First-principles data

Compound	Space group	Method	Remark	Enthalpy of formation [eV/atom]
rhombohedral In$_2$Zn$_2$Mg$_2$Sr	R-3m, #166	GAM	doubtful: it includes the strain energy of another functional's geometry	0.14
hexagonal In$_3$PdRh$_2$Y$_3$	P-62m, #189	GGA-PBEsol	-	-0.80